Calculated properties

Calculations on the copper hafnium arsenide Cu$_2$HfAs$_2$ (P$\bar{3}$m1) with HSE06 yield a frequency of the lowest Γ-point optical mode (negative values denote imaginary frequencies) of 90.23 cm⁻¹. Calculations on intermetallic TiNi$_2$Al (I4/mmm) with LDA (VWN) yield a DOS within ~0.4 eV of E$_F$ of 0.775 states/eV per atom. With r2SCAN, we obtain for SrBaH$_3$I (C2/m) an average electron effective mass of 0.71 m_0. With PET-OMat-S (machine-learned potential), we obtain for intermetallic TaTi$_2$Ru (P4/mmm) (remark: without LO-TO splitting) an ω$_{max}$(Γ) of 301 cm⁻¹.